Simulation summary

| Formula | Symmetry | System | Theory | Remark | Result | expt. |
|---|---|---|---|---|---|---|
| Pd-Rh compound Pd₃Rh | Pm-3m, No. 221 | on the lattice of Pd3Ag | rev-vdW-DF2 | doubtful | average vF 2.406 10⁵ m/s | - |
| Br1 Cl3 Pd1 Tl2 | Amm2, No. 38 | - | PBEsol | without LO-TO splitting | highest optical phonon frequency at Γ 328 1/cm | - |
| Cl2 Cs2 F4 Ti1 | C2/m, No. 12 | -0.8% biaxial strain in the (001) plane | PBEsol | - | cell parameter along the b axis 6.797 Å; mean nearest-neighbor separation 2.242 Å; shortest F nearest-neighbour distance 1.855 Å; distance from fluorine to the furthest atom in its first coordination sphere 1.855 Å | - |
| Al1 As1 Ga3 P3 | Pm, No. 6 | - | r²SCAN | - | volume 21 A^3/atom | - |
| cesium sodium telluride CsNaTe | P-6m2, No. 187 | - | HSE06 | - | crystal density 3.613 g/cc; mean nearest-neighbor separation 3.378 Å; unit cell dimension a 5.242 Å; c lattice constant 5.476 Å; average distance from the Te site to its 3 nearest neighbors 3.026 Å | - |
| Sr-Ag-Ga-Al compound SrAg₂GaAl | Imm2, No. 44 | on the lattice of SrAg2GaSn | LDA | - | density of states within about 0.2 eV of the Fermi energy 0.538 states/eV per atom | - |
| tantalum indium sulfide TaInS₂ | P-6m2, No. 187 | +2.4% uniaxial strain along [0001] | HSE06 | - | theoretical band gap 0.0 eV | - |
| Lu1 N2 O1 Ta1 | Pmc2₁, No. 26 | - | PBEsol | - | static εr 37 | - |
| N2 O1 Ta1 Y1 | Pmc2₁, No. 26 | - | PBEsol | - | softest optical mode frequency at q = 0 (negative if unstable) 88.82 1/cm; ⟨ε∞⟩ 8.883; long-wavelength refractive index n∞ averaged over polarisation directions 2.980 | - |
| barium iridium palladium oxide Ba₂IrPdO₆ | Fm-3m, No. 225 | - | r²SCAN | not the ground state | crystal density 7.987 g/cc; mean nearest-neighbor separation 2.156 Å; unit cell dimension a 8.226 Å; average distance from the Pd site to its 6 nearest neighbors 2.175 Å | - |
| L12 Mn₃Ge | Pm-3m, No. 221 | - | LDA | - | total magnetic moment per atom 1.7 μ_B/atom | Mn3Ge (D0_22, I4/mmm): saturation moment per atom 0.23 μB (298 K, composition Mn3.4Ge) |
| PbSnS2 | P4/mmm | - | RPA@r2SCAN | - | heat of formation -0.6 eV/atom | - |